Computed values

compound & symmetry & system & theory & remark & vacancy trapping energy of interstitial argon neglecting zero-point energy (positive when trapping is favorable) [eV] & E$_b$(Ar–vacancy) for interstitial Ar (positive = bound, incl. r²SCAN ZPE) [eV] \\
\hline
ruthenium dioxide & P4$_2$/mnm & V_O–Ar complex, argon with 3 Ru and 9 O in its coordination shell & PBEsol on rescaled r2SCAN geometries & not checked against measurements; run without spin, though r2SCAN would give the crystal moments; the small cell strains the interstitial, raising its energy & 5.08 & 5.09 \\
Ru$_2$Al$_3$ & I4/mmm & V_Al–Ar complex, most stable Al vacancy site, Ar with 5 Ru and 9 Al neighbors & PBEsol on rescaled r2SCAN geometries & not checked against measurements; the small cell strains the interstitial, raising its energy & 5.47 & 5.48 \\
OsAl & Pm$\bar{3}$m & V_Os–Ar complex, argon with 8 Al and 6 Os in its coordination shell & PBEsol on rescaled r2SCAN geometries & not checked against measurements; the small cell strains the interstitial, raising its energy & 6.46 & 6.48 \\
hafnium nitride & Fm$\bar{3}$m & V_Hf–Ar complex, argon with 6 N and 12 Hf in its coordination shell & r2SCAN+rVV10 on rescaled r2SCAN geometries & not checked against measurements; the small cell strains the interstitial, raising its energy & 8.20 & 8.21 \\